Compound; Space group; System; Theory; Result
Cu (copper); Fm-3m, No. 225; Nb randomly substituted for Cu, N_defects/N_sites = 12.0/100, static ions, directional average; PBEsol + Kubo-Greenwood; "electrical resistivity in the T → 0 limit 124 μΩ·cm; residual resistivity per unit defect concentration 10 μΩ cm per % of sites"
reaction Al(CH3)3* → Al(CH3)2* + CH3* on Al-terminated RuAl(100) precovered with 1.9 chd per nm²; -; 1.61 nm² cell, chd: 1,3-cyclohexadiene; RPBE//rev-vdW-DF2; "reaction barrier measured from the adsorbed reactant 0.82 eV; transition-state energy referenced to the vapor-phase reactant 0.60 eV"